Computed values

According to transition-state theory on r²SCAN+rVV10, (cyclopentadienyl)tris(dimethylamido)hafnium adsorbed on a full inhibitor layer of hexafluoroacetylacetone (enol) (bound by Hhfac → C5HO2F6* + ½ H2; 2.5 per nm²) on clean (0001) surface of ruthenium (lateral cell area: 1.57 nm²) (remark: not checked against measurements; with estimated vibrations) has an Arrhenius Ea for molecular desorption at 250 °C of 0.72 eV, a log₁₀ of the Arrhenius prefactor for desorption of the intact molecule, in s⁻¹, at 250 °C of 19.1, a log10 of the first-order rate constant for molecular desorption in s⁻¹ at 150 °C of 10.5 and a log10 of the first-order rate constant for molecular desorption in s⁻¹ at 250 °C of 12.2.